{"formula": "Ca2Au3Ga", "sg": "Cm", "xc": "r2SCAN meta-GGA", "Ca 3d contribution to N(EF) in states per eV per Ca atom": 0.38, "Au 5d contribution to N(EF) in states per eV per Au atom": 0.083, "Ga 4s contribution to N(EF) in states per eV per Ga atom": 0.056, "Ga 4p contribution to N(EF) in states per eV per Ga atom": 1.13}
{"formula": "Y₄NSeS₂", "sg": "P2/m", "xc": "r2SCAN meta-GGA", "Y 4d contribution to N(EF) in states per eV per Y atom": 0.60, "N 2p contribution to N(EF) in states per eV per N atom": 0.066, "Se 4p contribution to N(EF) in states per eV per Se atom": 0.051, "S 3p contribution to N(EF) in states per eV per S atom": 0.078}
{"formula": "ScZrSb₂", "sg": "R3̄m", "xc": "r2SCAN+rVV10", "Sc 3d contribution to N(EF) in states per eV per Sc atom": 0.51, "Zr 4d contribution to N(EF) in states per eV per Zr atom": 1.31, "Sb 5s contribution to N(EF) in states per eV per Sb atom": 0.007, "Sb 5p contribution to N(EF) in states per eV per Sb atom": 0.12}
{"formula": "La₂YInC", "sg": "P4/mmm", "xc": "r2SCAN meta-GGA", "La 5d contribution to N(EF) in states per eV per La atom": 0.30, "La 4f contribution to N(EF) in states per eV per La atom": 0.041, "Y 4d contribution to N(EF) in states per eV per Y atom": 0.32, "In 5s contribution to N(EF) in states per eV per In atom": 0.005, "In 5p contribution to N(EF) in states per eV per In atom": 0.36, "C 2p contribution to N(EF) in states per eV per C atom": 0.28}
{"formula": "Ca₄Ni₃C₄N", "sg": "C2/m", "xc": "r2SCAN meta-GGA", "Ca 3d contribution to N(EF) in states per eV per Ca atom": 0.33, "Ni 3d contribution to N(EF) in states per eV per Ni atom": 0.29, "C 2p contribution to N(EF) in states per eV per C atom": 0.18, "N 2p contribution to N(EF) in states per eV per N atom": 0.17}
{"formula": "Ta₄V₂C₃As₃", "sg": "C2/c", "xc": "r2SCAN meta-GGA", "Ta 5d contribution to N(EF) in states per eV per Ta atom": 0.47, "V 3d contribution to N(EF) in states per eV per V atom": 1.33, "C 2p contribution to N(EF) in states per eV per C atom": 0.071, "As 4s contribution to N(EF) in states per eV per As atom": 0.015, "As 4p contribution to N(EF) in states per eV per As atom": 0.14}
{"formula": "La₃IrS₂", "sg": "I4/mmm", "xc": "r2SCAN+rVV10", "La 5d contribution to N(EF) in states per eV per La atom": 0.85, "La 4f contribution to N(EF) in states per eV per La atom": 0.11, "Ir 5d contribution to N(EF) in states per eV per Ir atom": 0.19, "S 3p contribution to N(EF) in states per eV per S atom": 0.052}
{"formula": "SrAlSi", "sg": "P-6m2", "xc": "r2SCAN meta-GGA", "Sr 4d contribution to N(EF) in states per eV per Sr atom": 0.64, "Al 3p contribution to N(EF) in states per eV per Al atom": 0.28, "Si 3p contribution to N(EF) in states per eV per Si atom": 0.17}
{"formula": "V2Co2Ir2ZnAl", "sg": "P-4m2", "xc": "r2SCAN meta-GGA", "V 3d contribution to N(EF) in states per eV per V atom": 1.46, "Co 3d contribution to N(EF) in states per eV per Co atom": 0.69, "Ir 5d contribution to N(EF) in states per eV per Ir atom": 0.35, "Zn 3d contribution to N(EF) in states per eV per Zn atom": 0.016, "Al 3p contribution to N(EF) in states per eV per Al atom": 0.24}
{"formula": "MgGa9Al2", "sg": "P4/mmm", "xc": "r2SCAN meta-GGA", "Ga 4s contribution to N(EF) in states per eV per Ga atom": 0.12, "Ga 4p contribution to N(EF) in states per eV per Ga atom": 0.26, "Al 3p contribution to N(EF) in states per eV per Al atom": 0.22}
{"formula": "Hf₂Mo₃Al₄", "sg": "Fmmm", "xc": "r2SCAN meta-GGA", "Hf 5d contribution to N(EF) in states per eV per Hf atom": 0.72, "Mo 4d contribution to N(EF) in states per eV per Mo atom": 0.51, "Al 3p contribution to N(EF) in states per eV per Al atom": 0.30}
{"formula": "Mg12AuIn3", "sg": "P4/mmm", "xc": "r2SCAN meta-GGA", "Au 5d contribution to N(EF) in states per eV per Au atom": 0.045, "In 5s contribution to N(EF) in states per eV per In atom": 0.049, "In 5p contribution to N(EF) in states per eV per In atom": 0.64}